Simulation summary

monoclinic Sn₃Cd₄GeAs₈ (No. 5) by MS2 (remark: doubtful: it includes the strain energy of another functional's geometry) → ΔE_mix vs. I4̄2d CdSnAs₂ and I4̄2d CdGeAs₂ 4.483 meV/atom